Simulation summary

[r²SCAN] Ca2Ni4ZnSn3 (P-4m2): Ni–Sn nearest-neighbor distance = 2.49 angstrom, Ni–Zn nearest-neighbor distance = 2.49 angstrom, Ca–Ni nearest-neighbor distance = 3.29 angstrom
[r²SCAN] YTiIr2Ga (I-4m2): Ir–Ga nearest-neighbor distance = 2.55 angstrom, Ti–Ir nearest-neighbor distance = 2.55 angstrom, Y–Ir nearest-neighbor distance = 3.10 angstrom